Calculated properties

MoNi2Al (P4/mmm) | PET-OMat-S (machine-learned potential) | c44 142.0 GPa | Voigt-Reuss-Hill Poisson ratio ν_VRH 0.320 | polycrystalline longitudinal sound velocity 6.048 km s⁻¹ | isotropic aggregate V_S 3.111 km s⁻¹ | Debye temperature (elastic) 446.4 K